compound & symmetry & system & functional & remark & γ$_{surf}$ [J/m2] \\
\hline
Ba$_2$H$_2$Se(10$\bar{1}$1) slab & No. 164 & 17.3 Å film & PET-OMat-S (machine-learned potential) & - & 0.6 \\
H$_5$NiSr$_2$(100) slab & No. 107 & 10.3 Å film & LDA & doubtful: it includes the strain energy of another functional's geometry & 0.8 \\
V3AsN & Cmcm & (110) surface, 8.8 Å film & HSE06 & doubtful: it includes the strain energy of another functional's geometry & 1.9 \\
CoS$_2$Ti$_6$(10$\bar{1}$0) slab & No. 189 & 11.6 Å film & vdW-DF-cx & doubtful: it includes the strain energy of another functional's geometry & 1.9 \\
CoNi$_2$PtSi$_5$(11$\bar{2}$0) slab & No. 156 & 7.5 Å film & GGA-PBEsol & - & 1.7 \\
MoV$_{10}$(001) slab & No. 12 & 16.8 Å film & HISS & doubtful: it includes the strain energy of another functional's geometry & 3.1 \\
Cu$_2$O$_5$Y$_2$(100) slab & No. 12 & 11.5 Å film & r²SCAN & - & 0.8 \\
Co$_2$Ni$_3$Pd(010) slab & No. 12 & 11.4 Å film & EAM (force field) & - & 2.1 \\
Co$_2$Hf$_2$In(100) slab & No. 127 & 3.5 Å film & HSEsol & doubtful: it includes the strain energy of another functional's geometry & 2.1 \\
AlCo$_4$W(10$\bar{1}$0) slab & No. 164 & 8.0 Å film & r²SCAN & - & 2.4 \\
Ti3MoCu2 & P4/mmm & (110) surface, 8.9 Å film & LDA & doubtful: it includes the strain energy of another functional's geometry & 2.3 \\
Mn$_2$PuSi$_2$(100) slab & No. 139 & 5.7 Å film & PBEsol+SOC & doubtful: the run may have ended in a false, metastable or unconverged electronic or spin state & 2.4 \\
Co$_8$Si(110) slab & No. 139 & 20.8 Å film & GGA-PBEsol & - & 3.1 \\
BaGeIr(001) slab & No. 198 & 10.1 Å film & vdW-DF2 & doubtful: it includes the strain energy of another functional's geometry & 0.7 \\
Ni3Cu & Imm2 & (100) surface, 3.7 Å film & EAM (force field) & - & 3.2 \\
InNbTa(100) slab & No. 107 & 5.2 Å film & PET-OMAD-S (machine-learned potential) & - & 2.1 \\